First-principles data

r2SCAN run on Ca3Ti on amorphous HfSiO4 (remark: a learned potential made the glass) finished: vacuum work function of the separated metal slab = 2.75 eV
r2SCAN run on Pb3Cr on amorphous HfO2 (remark: a learned potential made the glass) finished: vacuum work function of the separated metal slab = 3.89 eV, unrelaxed W_sep = 0.537 J/m^2
r2SCAN run on Co3Ir on amorphous HfO2 (remark: a learned potential made the glass) finished: vacuum work function of the separated metal slab = 4.45 eV, unrelaxed W_sep = 2.04 J/m^2
r2SCAN run on CoSn/a-ZrO2 stack (remark: a learned potential made the glass) finished: vacuum work function of the separated metal slab = 4.32 eV, unrelaxed W_sep = 0.384 J/m^2
r2SCAN run on BaPb/a-ZrO2 stack (remark: a learned potential made the glass) finished: vacuum work function of the separated metal slab = 2.36 eV, unrelaxed W_sep = 1.93 J/m^2
r2SCAN run on Cu3Ag/a-ZrO2 stack (remark: a learned potential made the glass) finished: vacuum work function of the separated metal slab = 4.17 eV, unrelaxed W_sep = 0.901 J/m^2
r2SCAN run on Cr3W/a-HfO2 stack (remark: a learned potential made the glass) finished: vacuum work function of the separated metal slab = 4.12 eV, unrelaxed W_sep = 3.18 J/m^2
r2SCAN run on BaIr/a-HfO2 stack (remark: a learned potential made the glass) finished: vacuum work function of the separated metal slab = 2.33 eV, unrelaxed W_sep = 2.15 J/m^2
r2SCAN run on Pt3Sb/a-ZrO2 stack (remark: a learned potential made the glass) finished: vacuum work function of the separated metal slab = 4.71 eV, unrelaxed W_sep = 0.547 J/m^2
r2SCAN run on CoSb/a-HfO2 stack (remark: a learned potential made the glass) finished: vacuum work function of the separated metal slab = 4.49 eV, unrelaxed W_sep = 0.178 J/m^2
r2SCAN run on Ta3La/a-HfO2 stack (remark: a learned potential made the glass) finished: vacuum work function of the separated metal slab = 2.73 eV, unrelaxed W_sep = 2.41 J/m^2
r2SCAN run on BaSi on amorphous HfSiO4 (remark: a learned potential made the glass) finished: vacuum work function of the separated metal slab = 2.24 eV, unrelaxed W_sep = 2.14 J/m^2
r2SCAN run on Re/a-HfO2 stack (remark: a learned potential made the glass) finished: vacuum work function of the separated metal slab = 4.54 eV, unrelaxed W_sep = 2.77 J/m^2
r2SCAN run on Pt3Bi/a-Al2O3 stack (remark: a learned potential made the glass) finished: vacuum work function of the separated metal slab = 4.10 eV, unrelaxed W_sep = 0.374 J/m^2
r2SCAN run on Ti3Ta on amorphous ZrO2 (remark: a learned potential made the glass) finished: vacuum work function of the separated metal slab = 3.69 eV, unrelaxed W_sep = 4.51 J/m^2
r2SCAN run on NiTi/a-HfSiO4 stack (remark: a learned potential made the glass) finished: vacuum work function of the separated metal slab = 3.44 eV, unrelaxed W_sep = 2.29 J/m^2
r2SCAN run on V3Bi/a-HfSiO4 stack (remark: a learned potential made the glass) finished: vacuum work function of the separated metal slab = 4.21 eV, unrelaxed W_sep = 0.277 J/m^2
r2SCAN run on Pb3Ir on amorphous ZrO2 (remark: a learned potential made the glass) finished: vacuum work function of the separated metal slab = 3.87 eV, unrelaxed W_sep = 0.216 J/m^2